First-principles data

1. ordered W₀.₅Mo₀.₅Te₂ (Cmm2), free carriers (electrons): HSE06 + SOC peak τ-scaled power factor σS²/τ at room temperature 19 ×10¹⁰ W/(m K² s), peak τ-scaled power factor σS²/τ at 600 K 48 ×10¹⁰ W/(m K² s), peak τ-scaled power factor σS²/τ at 900 K 73 ×10¹⁰ W/(m K² s)
2. Li₂CdI₄ (I4̄): r2SCAN+rVV10 one-dimensional rms displacement of Li atoms at 0 K 0.102 Å, one-dimensional rms displacement of Cd atoms at 0 K 0.052 Å, one-dimensional rms displacement of I atoms at 0 K 0.053 Å
3. Ca5TiN4F2 (Amm2): r²SCAN C11 142 GPa, C12 62.5 GPa, C13 38.6 GPa, C22 121 GPa, C23 54.9 GPa, C33 191 GPa
4. As₂Te₂O₉ (Cc): r²SCAN maximum thickness-shear electromechanical coupling coefficient k² 2.8 %, maximum effective transverse piezoelectric coefficient e_31,f 0.54 C m⁻², highest figure of merit for piezoelectric energy harvesting 1.9 GPa
5. Ba₂YBiO₆ (C2/m): HSE06 high-frequency dielectric constant 4.11, n 2.03, birefringence 0.014, reflectance in the transparent region below the gap 0.115, clamped-ion polarisability 19.3 Å³ per formula unit
6. La2HfO5 (Cmcm), at 300 K: r²SCAN frequency below which phonons contribute 50% of κ_L in 100 nm grains 71 cm⁻¹, frequency below which phonons contribute 90% of κ_L in 100 nm grains 212 cm⁻¹
7. AgSeF₅ (Cc): r²SCAN nearest-neighbour bond length d(Se–F) 1.72 Å, nearest-neighbour bond length d(Ag–F) 2.43 Å
8. Mg₅Ga₂ (Ibam): r²SCAN superconducting energy gap 0.039 meV, London penetration depth λ_L 45 nm, coherence length in the superconducting state 3000 nm, Sommerfeld constant γ including the electron-phonon factor (1 + λ) 7.7 mJ/(K² mol of formula units), spin-summed density of states at the Fermi energy 0.33 per eV per atom, plasma frequency 5.1 eV
9. CaLaBiFeO₆ (Pc), T = 300 K: r2SCAN+U lattice thermal conductivity (k_L) 1.8 W/mK, phonon thermal conductivity of the isotopically pure crystal 1.8 W/mK, κ_lat (grain size 100 nm) 1.6 W/mK, lattice thermal diffusivity 0.69 mm²/s, constant-volume heat capacity 2.65 MJ/(m³ K), heat-capacity-weighted anharmonic phonon linewidth as a percentage of frequency 5.0
10. VF₃·2H₂O (P2₁/c): r2SCAN+U+rVV10 and HSE06 high-frequency dielectric constant 2.30, ε_ion 2.91, n 1.52, birefringence 0.052, reflectance in the transparent region below the gap 0.042, clamped-ion polarisability 6.49 Å³ per formula unit
11. SrNiGe2 (Cmcm): r²SCAN plasma frequency 4.5 eV, rms electron speed at E_F 0.54 ×10⁶ m/s, ω_log 14 meV, Allen–Dynes root-mean-square phonon frequency ω_2 17 meV, product λ⟨ω²⟩ of electron-phonon coupling strength and mean-square phonon energy 130 meV², energy below which phonons contribute 50% of the EPC constant λ 14 meV
12. SrPtSi3 (I4mm): PBEsol + SOC plasma frequency along the a axis 4.7 eV, c-axis plasma frequency 3.9 eV
13. NbVO₄ (Cmm2): r2SCAN+U (remark: has imaginary modes) largest imaginary phonon frequency -56 cm⁻¹, phonon cutoff frequency 800 cm⁻¹, highest Γ-point LO phonon wavenumber 800 cm⁻¹
14. SrH₂ (P6₃/mmc), free carriers (electrons): HSE06 + SOC thermoelectric power at room temperature and a carrier density of 1e+18 cm⁻³ -501 μV K⁻¹, thermoelectric power at room temperature and a carrier density of 1e+19 cm⁻³ -306 μV K⁻¹, thermoelectric power at room temperature and a carrier density of 1e+20 cm⁻³ -130 μV K⁻¹, thermoelectric power at room temperature and a carrier density of 1e+21 cm⁻³ -33 μV K⁻¹
15. Cd₃Te₂Se (Cc): r2SCAN+rVV10 averaged Cd self-IFC 80 N/m, averaged Te self-IFC 108 N/m, averaged Se self-IFC 112 N/m
16. CuNiF6 (R-3), at 300 K: r2SCAN+U cubic anharmonic force as a percentage of the harmonic force at classical thermal displacements 19, percentage share of four-phonon interactions in the scattering of heat-conducting phonons 6, percentage of κ_lat carried by phonon coherences 4